FeNiBe2 (P4/mmm), (103) face | r2SCAN | γ_surf 2.7 J/m²
Tc5Si3 (P4/mmm), (104) face | r2SCAN | γ_surf 2.2 J/m²
RbAsCl6 (F-43m), (111) face | r²SCAN+rVV10 (remark: may be polar) | γ_surf 0.2 J/m²
Si4ON4 (Pmc21), (100) face | r2SCAN | γ_surf 2.3 J/m²
NaAl4W3Re4O27 (Pmc21), (100) face | r2SCAN | γ_surf 1.1 J/m²
CdSnP8 (P-1), (1-10) surface | r2SCAN | γ_surf 0.3 J/m²
Na4Ca(CN2)3 (Im-3m), (310) surface | r2SCAN (remark: may be polar) | γ_surf 1.0 J/m²
ordered Hf0.5Zr0.5O2 (P21), (111) face | r2SCAN | γ_surf 1.4 J/m²